OH-terminated anatase TiO₂(001) (4.7 terminal OH nm⁻²), C atom (bonded to 2 H, N and C; one of 3 alike) of intact adsorbed NEt3, adsorption density 0.78 nm⁻² by r2SCAN on r2SCAN+rVV10 geometries (remark: the real surface's full reconstruction is left out; at best metastable, as a reacted form is lower) => ground-state q_Bader(C) 0.27 e, net Bader charge of the core-ionized carbon atom, core-hole charge included -0.77 e, Bader electrons gained by the adsorbate upon core-hole creation (overestimates the charge transfer) 0.13
α-cristobalite SiO2(101) with 4.9 single silanols per nm², reaction O-SnCl3* + NH3 → O-SnCl2(NH2)* + HCl (co-reactant's ligand exchange; following O-H* + SnCl4 → O-SnCl3* + HCl; the grafted Sn is bonded to one O of the surface), 1.63 nm² cell by transition-state theory on HSE06-D3(BJ)//r2SCAN+rVV10 (remark: r2SCAN+rVV10 missed its lab check on barriers; a lower path may exist; the products lie above the transition state) => log_10 r for barrier crossing from the gas phase (r in s⁻¹ per unoccupied site, p = 1 Torr, T = 400 °C) 1.8, base-10 logarithm of the forward reaction rate constant (s⁻¹) from the adsorbed complex at 100 °C -4.6, base-10 logarithm of the forward reaction rate constant (s⁻¹) from the adsorbed complex at 200 °C -1.1, base-10 logarithm of the forward reaction rate constant (s⁻¹) from the adsorbed complex at 300 °C 1.1, base-10 logarithm of the forward reaction rate constant (s⁻¹) from the adsorbed complex at 400 °C 2.7
monoclinic HfO2 (space group P21/c), S on O's site next to W on Hf's site, charge +1, spin 1/2, on the O site with 4 Hf at a mean 2.20 Å, about C1 symmetry, nucleus: Hf with 7 O at 2.05 to 2.24 Å, 3.42 Å from the atom with the most spin by DD-PBE0 on HSE06 geometries => atomic spin population (Voronoi partitioning) 0.006 electrons
gaseous MgCp(tBu), name: (tert-butyl)(cyclopentadienyl)magnesium by ωB97X-D3(BJ) => center-to-ligand d_min(Mg–C) 2.101 angstrom, longest Mg–C distance from the central atom to a ligand 2.321 angstrom, angle subtended at Mg by C and the cyclopentadienyl ring centre 180 °
reaction Hf(HN(CH3)2)(N(CH3)2)(NH2)(Cp)* → Hf(N(CH3)2)(NH2)(Cp)* + HN(CH3)2* on Hf/N-terminated HfN(100) by harmonic transition-state theory on optB88-vdW//rev-vdW-DF2 (remark: the same calculation in rev-vdW-DF2 missed its lab check on barriers; the barrier may be far too high, as the path may not begin at the reactant's lowest pose; no saddle, as the path falls straight to the products) => log10 k_fwd (s⁻¹) at 200 °C 7.4, log10 k_fwd (s⁻¹) at 300 °C 8.5, log10 k_fwd (s⁻¹) at 400 °C 9.2, lg(k_rev/s⁻¹) at 300 °C, site-normalised, unit coverages 1.5
Al3Hf (space group I4/mmm), free-standing 0.81 nm diameter [100] nanowire, D022 structure, 12 atoms per repeat, as Al9Hf3 by PBEsol on rescaled r2SCAN geometries (remark: this method missed its lab check on elements' work functions) => workfunction ϕ 3.92 eV
H₃PO₄-promoted aqueous hydrolysis of the Si-Si bond of SiH₂(OH)-SiH₃ (Si cluster model), 3 extra explicit H2O, [etchant] = 1 M, direct route, no adduct by r2SCAN-D4/SMD//B3LYP-D4 (remark: this method missed its lab check; the change with temperature is unreliable) => lg(k/s⁻¹) per bond from Eyring theory at 80 °C and c(etchant) = 1 mol/L -5.1, lg(k/s⁻¹) per bond from Eyring theory at 160 °C and c(etchant) = 1 mol/L -3.6
diamond cubic Si, Siᵢ, total magnetic moment 1 μB for q = +1 and 0 μB for q = 0, metastable configuration at q = 0 by HISS + one-dimensional multiphonon theory with HSE06 coupling (remark: one charge is never the lowest (negative U); one vibration describes it poorly; from an extrapolated curve; such values missed their lab check badly, and real capture can be far faster) => electron-capture cross section of the +1 charge state at 300 K, direct multiphonon process 6.5e-15 cm², direct MPE hole capture cross section at 300 K (initial charge 0) 6.8e-17 cm²